DFT results

According to DFT-r2SCAN, tetragonal Sc3Rh2Ag in P4/mmm has a unit-cell edge length a of 3.193 angstrom, a c-axis lattice parameter of 10.42 angstrom, a density ρ of 7.012 g/cc, an average nearest-neighbor distance of 2.807 angstrom and a shortest interatomic distance of 2.763 angstrom. At the DFT-r2SCAN level, orthorhombic Ti3Nb13 in Amm2 shows a unit-cell edge length a of 6.588 angstrom, a cell parameter along the b axis of 9.293 angstrom and a c-axis lattice parameter of 9.322 angstrom. According to DFT-r2SCAN, orthorhombic CaZr2TeO8 in Cmmm has a unit-cell edge length a of 6.759 angstrom, a cell parameter along the b axis of 6.889 angstrom and a c-axis lattice parameter of 6.605 angstrom. At the DFT-r2SCAN level, the point defect Pb_Zr in Ruddlesden-Popper Ba2ZrO4 in I4/mmm (sublattice concentration 1/5) shows a unit-cell edge length a of 4.218 angstrom, a c-axis lattice parameter of 13.44 angstrom, a ⟨d_NN⟩ (dopant site, 6-fold coordination) of 2.166 angstrom and a volume change per atom of 0.819 %. According to DFT-PBEsol, Bi3InS6 in P21/m has a unit-cell edge length a of 9.136 angstrom, a cell parameter along the b axis of 3.950 angstrom, a c-axis lattice parameter of 13.10 angstrom, a density ρ of 6.564 g/cc, an average nearest-neighbor distance of 2.599 angstrom and a ∠(a, c) of the conventional cell of 91.70 °. At the DFT-r2SCAN level, the point defect Sb_Ga (site 1 of 2) in monoclinic InGaAlP3 in Pm (sublattice concentration 1/4) shows a unit-cell edge length a of 7.003 angstrom, a cell parameter along the b axis of 4.018 angstrom, a c-axis lattice parameter of 9.711 angstrom, a ⟨d_NN⟩ (dopant site, 4-fold coordination) of 2.648 angstrom and a volume change per atom of 3.206 %. According to DFT-r2SCAN, the point defect B_Ge in tetragonal Cu2ZnGeTe4 in I-4 (sublattice concentration 1/4) has a unit-cell edge length a of 5.950 angstrom, a c-axis lattice parameter of 11.91 angstrom, a ⟨d_NN⟩ (dopant site, 4-fold coordination) of 2.337 angstrom and a volume change per atom of -3.050 %. At the DFT-PBEsol level, the point defect Nb_Ti in anatase TiO2 (biaxial ε_∥ = -1% on (001), 10% Nb) shows a unit-cell edge length a of 3.736 angstrom, a c-axis lattice parameter of 9.812 angstrom, a ⟨d_NN⟩ (dopant site, 6-fold coordination) of 1.966 angstrom and a volume change per atom of 0.966 %.